First-principles data

The In_Sn defect (site 1 of 3) in hexagonal CaNb₆Sn₆ (space group P6/mmm, no. 191) (site fraction 1/12) was studied in HSE06 hybrid DFT, where its mean density of states in a window of roughly ±0.4 eV centred on EF equals 0.423 states/eV per atom.
Within rVV10, the V_Fe⁰ defect in monoclinic FeOBr (space group P2/c, no. 13) (supercell size: 24 atoms) is found to have a calculated HOMO-LUMO gap of 0.000 eV.
The Mgᵢ⁰ defect in rhombohedral Mg₂VIn₃S₈ (space group R-3m, no. 166) (28-atom supercell, elemental reference states) was studied in r2SCAN meta-GGA, where its E_form equals -1.71 eV.
A neutral Rh vacancy (next to 3 Ga, 4 La and 3 Rh) in La3Rh4Ga2 (space group C2/m) (27-atom cell) was studied in r²SCAN+SOC, where its mean density of states in a window of roughly ±0.4 eV centred on EF equals 0.619 states/eV per atom.
Within r2SCAN meta-GGA, the Na_Ca defect in cubic Ca₆Sn₂NS (space group Fm-3m, no. 225) (site fraction 1/18) is found to have a mean density of states in a window of roughly ±0.4 eV centred on EF of 0.502 states/eV per atom.
Within HSE06 hybrid DFT, tetragonal Ag₇Cu₃(101) surface (space group P4/mmm, no. 123) (d_slab = 8.4 Å) (remark: doubtful: it includes the strain energy of another functional's geometry) is found to have a surface energy γ of 1.05 J m-2.
The (100) surface of Ba3Sn2 (space group P43212) (13.1 Å film) was studied in PBEsol+D3(BJ), where its work function Φ equals 2.67 eV.
orthorhombic RhPtPd₂Ga₂(110) surface (space group Pmc2₁, no. 26) (d_slab = 3.6 Å) was studied in r2SCAN meta-GGA, where its work function Φ equals 4.84 eV.
The Be_Al defect in cubic MnAl (space group Pm-3m, no. 221) (site fraction 1/16) was studied in HSE06 hybrid DFT, where its mean density of states in a window of roughly ±0.4 eV centred on EF equals 0.306 states/eV per atom, its spin polarization around the Fermi energy equals -49.34 %, its M_tot per cell equals 59.45 μ_B and its maximum spin magnetic moment on a single atom equals 3.944 μ_B.
orthorhombic TiV₅W₆(001) surface (space group Immm, no. 71) (d_slab = 19.5 Å) was studied in optB88-vdW (remark: doubtful: it includes the strain energy of another functional's geometry), where its surface energy γ equals 3.09 J m-2.
The Ca_Y defect (next to 3 As and 3 Bi) in triclinic Y₆As₂SbBi₃ (space group P-1, no. 2) (site fraction 1/18) was studied in r²SCAN+SOC, where its mean density of states in a window of roughly ±0.4 eV centred on EF equals 0.172 states/eV per atom.
Within TM, a thin (100)-oriented layer of ZrPd₂Zn₂ (approximately 11 Å thick, indexed in the unit cell of the ordered structure) is found to have a mean density of states in a window of roughly ±0.2 eV centred on EF of 0.699 states/eV per atom.
Ti2Cu3Al (space group Cmmm) was studied in EAM (force field) (remark: doubtful: it relaxed to a cell whose proportions differ from the given one's by over 8%), where its V/N equals 14.7 Å3/atom.
The V_Bi⁰ defect (next to 2 Se and 4 Te) in a sheet of Bi₄Sb₂SeTe₈ (supercell size: 30 atoms) was studied in r²SCAN+D3(BJ)-ATM (remark: doubtful: the cell, or its vacuum, may be too small for this result), where its calculated largest gap near EF equals 1.032 eV.
The V_Se⁰ defect (site 1 of 2) in rhombohedral Cr₄BiSe₈ (space group R-3m, no. 166) (supercell size: 26 atoms) was studied in HSE06 hybrid DFT, where its M_tot per cell equals 24.01 μ_B and its maximum spin magnetic moment on a single atom equals 3.269 μ_B.
Within mBEEF, Sn substituting for Al in GaAlNAs (space group Pmn21) (1 in 8) is found to have a mean density of states in a window of roughly ±0.4 eV centred on EF of 0.118 states/eV per atom.
Mg substituting for Be in BeCdSn2As4 (space group I-42m) (1 in 5) was studied in HSE06 hybrid DFT (remark: doubtful: it includes the strain energy of another functional's geometry), where its substitution energy E_sub equals -0.26 eV.
tetragonal TiNbRu₂(110) surface (space group P4/mmm, no. 123) (d_slab = 10.8 Å) was studied in r2SCAN meta-GGA, where its work function Φ equals 4.45 eV.
Within PET-OMAD-S+D3(BJ) (machine-learned potential), monoclinic Ga₈Te₃Se₅ (space group Cm, no. 8) is found to have a G_Hill of 21.63 GPa, a VRH Young's modulus of 54.18 GPa and a Poisson's ratio from the Hill-averaged bulk and shear moduli of 0.253.
Within r2SCAN meta-GGA, tetragonal In₄GaP₅ (space group I-4, no. 82) is found to have an enthalpy of formation of -0.40 eV/atom.
hexagonal Nb₂V₃Al (space group P6₃/mmc, no. 194) was studied in EV93, where its mean density of states in a window of roughly ±0.4 eV centred on EF equals 1.095 states/eV per atom.
Within GGA-PBEsol, tetragonal Zn₃SnSe₄ (space group I-42m, no. 121) is found to have a lattice parameter a of 5.934 angstrom, a c of 11.62 angstrom, a ρ of 5.117 g/cc, an avg. NN distance rNN of 2.507 angstrom and an average distance d_avg from Zn to the 4 nearest atoms of 2.469 angstrom.
Within HSE06 hybrid DFT, Pt2CuAl (space group I4/mmm) is found to have a mean density of states in a window of roughly ±0.4 eV centred on EF of 0.198 states/eV per atom.
Within r2SCAN meta-GGA, BaMnIn3 (space group Pm-3m) is found to have a V/N of 27.9 Å3/atom.